{"compound": "GeP2Se6", "space_group": "#146", "method": "r2SCAN+rVV10", "Ge 4s PDOS per atom integrated over occupied states": 1.4, "normalized first moment of the occupied Ge 4s projected density of states about the VBM [eV]": -8.91, "Ge 4p PDOS per atom integrated over occupied states": 2.2, "P 3p PDOS per atom integrated over occupied states": 3.1, "Se 4p PDOS per atom integrated over occupied states": 4.3, "normalized first moment of the occupied Se 4p projected density of states about the VBM [eV]": -2.35}
{"compound": "MnCo2PtN", "space_group": "#123", "method": "r2SCAN meta-GGA", "unscreened free-carrier plasma energy ħω_p [eV]": 3.75, "lowest bare plasma energy over all polarisations [eV]": 3.41, "lowest plasmon energy [eV]": 21.55, "solar energy absorption of an opaque layer [%]": 45, "visible light transmittance of a 10 nm film [%]": 20, "hyperbolic window width [eV]": 0.00}
{"compound": "LiRuGa2", "space_group": "#225", "method": "r2SCAN meta-GGA", "density of states at the Fermi level [per eV per atom]": 0.39}
{"compound": "Cs2CuAuF8", "space_group": "#71", "method": "r2SCAN+U", "formation energy from the elements [eV per atom]": -2.04}